DFT results

HSE06+SOC gives the Al₀.₃₁₂₅In₀.₆₈₇₅P/AlP₀.₃₇₅As₀.₆₂₅ heterojunction, (001) orientation, at the in-plane lattice constant of GaAs an electron barrier from the first layer into the second of -0.305 eV, a hole barrier from the first layer into the second of 0.103 eV, a calculated first layer's gap of 2.137 eV and a calculated second layer's gap of 1.935 eV.
HSE06+SOC gives the Ge₀.₈₄₃₇₅Si₀.₁₅₆₂₅/Si₀.₆₂₅Ge₀.₃₁₂₅Sn₀.₀₆₂₅ heterojunction, (110) orientation, at the in-plane lattice constant of Si₀.₂₅Ge₀.₇₅ an electron barrier from the first layer into the second of -0.258 eV, a hole barrier from the first layer into the second of 0.292 eV, a calculated first layer's gap of 0.885 eV and a calculated second layer's gap of 0.919 eV.
a dielectric-dependent hybrid+SOC gives β-Al0.25Ga1.75O3/β-Al1.25In0.5Ga0.25O3 on β-In0.25Ga1.75O3(001) an electron barrier from the first layer into the second of 0.349 eV, a calculated first layer's gap of 4.956 eV and a calculated second layer's gap of 5.525 eV.
HSE06+SOC gives Ge/Si0.46875Ge0.46875Sn0.0625 on Ge(001) an electron barrier from the first layer into the second of -0.208 eV, a hole barrier from the first layer into the second of 0.268 eV, a calculated first layer's gap of 0.716 eV and a calculated second layer's gap of 0.776 eV.
HSE06+SOC gives In0.1875Al0.8125As0.875Sb0.125/In0.4375Al0.5625As on InP(110) an electron barrier from the first layer into the second of -0.250 eV, a hole barrier from the first layer into the second of 0.068 eV, a calculated first layer's gap of 1.679 eV and a calculated second layer's gap of 1.497 eV.
HSE06+SOC gives the Ge₀.₃₇₅Si₀.₆₂₅/Ge₀.₉₀₆₂₅Si₀.₀₉₃₇₅ heterojunction, (001) orientation, at the in-plane lattice constant of Ge an electron barrier from the first layer into the second of 0.461 eV, a hole barrier from the first layer into the second of -0.287 eV, a calculated first layer's gap of 0.602 eV and a calculated second layer's gap of 0.776 eV.
a dielectric-dependent hybrid+SOC predicts that the Ba₀.₅Sr₀.₅Sn₀.₅Ti₀.₅O₃/KTaO₃ heterojunction, (001) orientation, at the in-plane lattice constant of KTaO₃ (remark: this method failed a lab check: barrier for electrons) has an electron barrier from the first layer into the second of -1.375 eV.
a dielectric-dependent hybrid+SOC gives SrHf0.25Sn0.75O3/La0.5Y0.5ScO3 on NdScO3(001) (remark: this method failed a lab check: barrier for electrons) an electron barrier from the first layer into the second of 1.519 eV.
HSE06+SOC gives the Al₀.₀₆₂₅In₀.₉₃₇₅As/GaSb heterojunction, (001) orientation, at the in-plane lattice constant of InAs an electron barrier from the first layer into the second of 0.824 eV, a hole barrier from the first layer into the second of -0.608 eV, a calculated first layer's gap of 0.394 eV and a calculated second layer's gap of 0.610 eV.
HSE06+SOC predicts that the InAs/Ga0.9375In0.0625Sb heterojunction, (001) orientation, at the in-plane lattice constant of Ga0.9375In0.0625Sb has an electron barrier from the first layer into the second of 0.796 eV, a hole barrier from the first layer into the second of -0.542 eV, a calculated first layer's gap of 0.223 eV and a calculated second layer's gap of 0.478 eV.
HSE06+SOC gives In0.6875Ga0.3125P/In0.4375Al0.5625As on InP(001) an electron barrier from the first layer into the second of 0.231 eV, a hole barrier from the first layer into the second of -0.032 eV, a calculated first layer's gap of 1.329 eV and a calculated second layer's gap of 1.528 eV.
HSE06+SOC predicts that Hg0.625Mg0.375S0.375Te0.625/MgSe0.25Te0.75 on MgSe0.375Te0.625(001) has an electron barrier from the first layer into the second of 1.514 eV, a hole barrier from the first layer into the second of 0.521 eV, a calculated first layer's gap of 0.798 eV and a calculated second layer's gap of 2.833 eV.
a dielectric-dependent hybrid+SOC gives the β-Al₀.₅In₀.₂₅Ga₁.₂₅O₃/β-AlGa₀.₇₅In₀.₂₅O₃ heterojunction, (010) orientation, at the in-plane lattice constant of β-Al₀.₅In₀.₂₅Ga₁.₂₅O₃ an electron barrier from the first layer into the second of 0.393 eV, a calculated first layer's gap of 5.135 eV and a calculated second layer's gap of 5.694 eV.
HSE06+SOC predicts that the Ge/Ge₀.₃₄₃₇₅Si₀.₆₅₆₂₅ heterojunction, (001) orientation, at the in-plane lattice constant of Si₀.₅Ge₀.₅ has an electron barrier from the first layer into the second of -0.379 eV, a hole barrier from the first layer into the second of 0.613 eV, a calculated first layer's gap of 0.681 eV and a calculated second layer's gap of 0.916 eV.
HSE06+SOC predicts that the CdTe/MgTe₀.₉₃₇₅S₀.₀₆₂₅ heterojunction, (110) orientation, at the in-plane lattice constant of CdTe has an electron barrier from the first layer into the second of 0.797 eV, a hole barrier from the first layer into the second of 0.648 eV, a calculated first layer's gap of 1.266 eV and a calculated second layer's gap of 2.711 eV.
a dielectric-dependent hybrid+SOC predicts that Ba0.5Sr0.5HfO3/BaSn0.25Ti0.75O3 on Ba0.5Sr0.5HfO3(001) (remark: this method failed a lab check: barrier for electrons) has an electron barrier from the first layer into the second of -2.007 eV.
a dielectric-dependent hybrid+SOC gives the β-Al₀.₅In₀.₂₅Ga₁.₂₅O₃/β-Ga₁.₅Al₀.₅O₃ heterojunction, (010) orientation, at the in-plane lattice constant of β-Al₁.₅In₀.₅O₃ an electron barrier from the first layer into the second of 0.245 eV, a calculated first layer's gap of 5.165 eV and a calculated second layer's gap of 5.468 eV.
HSE06+SOC predicts that the In₀.₆₂₅Al₀.₃₇₅As₀.₉₃₇₅P₀.₀₆₂₅/InP heterojunction, (001) orientation, at the in-plane lattice constant of InP has an electron barrier from the first layer into the second of -0.071 eV, a hole barrier from the first layer into the second of 0.256 eV, a calculated first layer's gap of 1.199 eV and a calculated second layer's gap of 1.384 eV.
HSE06+SOC gives the ZnSe₀.₈₇₅S₀.₁₂₅/AlP₀.₆₂₅As₀.₃₇₅ heterojunction, (110) orientation, at the in-plane lattice constant of Zn₀.₃₁₂₅Mg₀.₆₈₇₅S (remark: this method failed a lab check: barrier for electrons) an electron barrier from the first layer into the second of -0.110 eV.
HSE06+SOC gives the Al₀.₃₇₅In₀.₆₂₅As/Ga₀.₅In₀.₅As heterojunction, (001) orientation, at the in-plane lattice constant of InP an electron barrier from the first layer into the second of -0.335 eV, a hole barrier from the first layer into the second of -0.162 eV, a calculated first layer's gap of 1.149 eV and a calculated second layer's gap of 0.652 eV.
HSE06+SOC predicts that Zn0.3125Cd0.6875S/ZnSe on GaAs(001) has an electron barrier from the first layer into the second of 0.566 eV, a hole barrier from the first layer into the second of -0.601 eV, a calculated first layer's gap of 2.353 eV and a calculated second layer's gap of 2.318 eV.
HSE06+SOC predicts that the Ge/Si₀.₄₆₈₇₅Ge₀.₅Sn₀.₀₃₁₂₅ heterojunction, (001) orientation, at the in-plane lattice constant of Ge has an electron barrier from the first layer into the second of -0.249 eV, a hole barrier from the first layer into the second of 0.252 eV, a calculated first layer's gap of 0.716 eV and a calculated second layer's gap of 0.718 eV.
a dielectric-dependent hybrid+SOC gives the Pb0.5Sr0.5ZrO3/LaScO3 heterojunction, (001) orientation, at the in-plane lattice constant of Pb0.5Sr0.5ZrO3 (remark: this method failed a lab check: barrier for electrons) an electron barrier from the first layer into the second of 1.052 eV.
HSE06+SOC predicts that ZnO/Mg0.1875Zn0.8125O on GaN(0001) has an electron barrier from the first layer into the second of 0.248 eV, a calculated first layer's gap of 2.459 eV and a calculated second layer's gap of 2.844 eV.
HSE06+SOC predicts that the InSb0.0625As0.9375/Ga0.8125In0.1875Sb heterojunction, (001) orientation, at the in-plane lattice constant of InSb0.0625As0.9375 has an electron barrier from the first layer into the second of 0.786 eV, a hole barrier from the first layer into the second of -0.572 eV, a calculated first layer's gap of 0.207 eV and a calculated second layer's gap of 0.422 eV.
HSE06+SOC predicts that the Cd₀.₃₇₅Zn₀.₆₂₅Se/Cd₀.₁₈₇₅Mg₀.₈₁₂₅S₀.₈₇₅Se₀.₁₂₅ heterojunction, (001) orientation, at the in-plane lattice constant of ZnSe has an electron barrier from the first layer into the second of 0.536 eV, a hole barrier from the first layer into the second of 1.336 eV, a calculated first layer's gap of 1.820 eV and a calculated second layer's gap of 3.692 eV.
a dielectric-dependent hybrid+SOC gives SrSn0.25Ti0.75O3/PbTiO3 on PbTiO3(001) (remark: this method failed a lab check: barrier for electrons) an electron barrier from the first layer into the second of -0.213 eV.
HSE06+SOC predicts that the In₀.₆₂₅Ga₀.₃₇₅As₀.₄₃₇₅P₀.₅₆₂₅/InP heterojunction, (110) orientation, at the in-plane lattice constant of InP has an electron barrier from the first layer into the second of 0.147 eV, a hole barrier from the first layer into the second of 0.268 eV, a calculated first layer's gap of 0.969 eV and a calculated second layer's gap of 1.384 eV.
HSE06+SOC predicts that the In₀.₅Al₀.₄₃₇₅Ga₀.₀₆₂₅As/In₀.₆₈₇₅Ga₀.₃₁₂₅As₀.₉₃₇₅Sb₀.₀₆₂₅ heterojunction, (001) orientation, at the in-plane lattice constant of InP has an electron barrier from the first layer into the second of -0.547 eV, a hole barrier from the first layer into the second of -0.378 eV, a calculated first layer's gap of 1.303 eV and a calculated second layer's gap of 0.377 eV.
HSE06+SOC predicts that the InP0.0625As0.9375/InP0.625As0.375 heterojunction, (110) orientation, at the in-plane lattice constant of InP0.0625As0.9375 has an electron barrier from the first layer into the second of 0.153 eV, a hole barrier from the first layer into the second of 0.163 eV, a calculated first layer's gap of 0.357 eV and a calculated second layer's gap of 0.674 eV.
a dielectric-dependent hybrid+SOC gives the PbSnO₃/KSb₀.₂₅Ta₀.₇₅O₃ heterojunction, (001) orientation, at the in-plane lattice constant of NdScO₃ (remark: this method failed a lab check: barrier for electrons) an electron barrier from the first layer into the second of 0.197 eV.
HSE06+SOC predicts that the Ge₀.₅₆₂₅Si₀.₄₃₇₅/Ge heterojunction, (001) orientation, at the in-plane lattice constant of Si₀.₅Ge₀.₅ has an electron barrier from the first layer into the second of 0.173 eV, a hole barrier from the first layer into the second of -0.458 eV, a calculated first layer's gap of 0.966 eV and a calculated second layer's gap of 0.681 eV.